We ran r2SCAN+rVV10 on the reaction Hf(NO3)4 → HfN4O12* (with its ring open) at a full inhibitor layer of aniline (bound by aniline → C6H6N* + ½ H2; 5.4 per nm²) on clean Cu(111) (cell footprint 1.48 nm²) (remark: a surface atom is drawn up, over an unknown barrier; an unconfirmed saddle; its electronic state is in doubt) and found that its Bader charge of the reacting Cu atom at the transition state is 0.72 e, its Bader charge of the reacting N atom at the transition state is 0.69 e and its Bader charge of the reacting O atom at the transition state is -0.86 e. When the ligand transfer O* + Hacac → O-H* + acac*, which hands acac to a top Cu atom (originally bonded to 1 O) on adsorbate-free Cu<sub>2</sub>O(111) (simulation cell with a 1.24 nm² cross-section parallel to the surface) is calculated with r2SCAN+rVV10, the Bader charge of the reacting Cu atom at the transition state is 0.59 e and the Bader charge of the reacting H atom at the transition state is 0.66 e.